Computed values

PBE gives an As dopant on a S site (AsS) in MgPbSSe (R3m) (1 in 7) a substitutional energy of 1.86 eV.
PBEsol predicts that a Mg dopant on an Al site (MgAl) (site 2 of 5) in GaAl5Sb6 (Pm) (1 in 10) has a substitutional energy of 0.35 eV.
PBEsol+D3 predicts that N substituting for O in CdIn2O4 (I41/amd) (1 in 16) (remark: doubtful: it includes the strain energy of another functional's geometry) has a substitutional energy of 4.63 eV.
PBE predicts that a Ga dopant on a Sn site (GaSn) in ordered Sn0.1Ge0.1Si0.8 (R3m) (1 in 4) has a substitutional energy of -0.36 eV.
PBE gives a Nb dopant on a Ta site (NbTa) in Pb2AlTaO6 (P4/mmm) (1 in 4) (remark: doubtful) a substitutional energy of 0.60 eV.
PBEsol gives Sb substituting for Te in NaAuTe (P63/mmc) (1 in 8) (remark: doubtful) a substitutional energy of 0.69 eV.
PBE gives a Ga dopant on a Si site (GaSi) in ordered HfSn0.5Si0.5O4 (I-4m2) (1 in 4) a substitutional energy of 5.34 eV.
LAK predicts that Sb substituting for Pb in A15 Nb3Pb (Pm-3n) (1 in 8) (remark: doubtful: it includes the strain energy of another functional's geometry) has a substitutional energy of -1.83 eV.
PET-OMat-S+D3(BJ) (machine-learned potential) predicts that a N dopant on a S site (NS) in cinnabar (HgS) (P3221) (1 in 12) has a substitutional energy of 3.57 eV.
r²SCAN gives an As dopant on a Se site (AsSe) in 2H-WSe2 (1 in 16) (remark: doubtful: it includes the strain energy of another functional's geometry) a substitutional energy of 1.63 eV.
PBEsol predicts that a Ru dopant on a Ni site (RuNi) (site 1 of 2) in CoNi3Si8 (Cmmm) (1 in 6) has a substitutional energy of 0.31 eV.
MACE-MPA-0 (machine-learned potential) predicts that Ti substituting for Y in YScInN3 (Imm2) (1 in 5) has a substitutional energy of 0.14 eV.
PET-OMat-S (machine-learned potential) predicts that a Mg dopant on a Si site (MgSi) (site 3 of 4) in ordered Si0.5Ge0.5 (P1) (1 in 16) has a substitutional energy of 1.50 eV.
MACE-MPA-0 (machine-learned potential) predicts that a S dopant on a P site (SP) in ordered AlP0.2As0.8 (R3m) (1 in 4) has a substitutional energy of -0.33 eV.
PBEsol predicts that a Ga dopant on a Si site (GaSi) (next to 2 Al, 2 Si and 8 Ti) in Ti4AlSi3 (I4/mmm) (1 in 12) has a substitutional energy of 0.23 eV.
MACE-MPA-0 (machine-learned potential) gives a Cd dopant on an Al site (CdAl) (6-fold site) in ordered In0.25Ga0.25Al0.5Sb (P222) (1 in 8) a substitutional energy of -0.14 eV.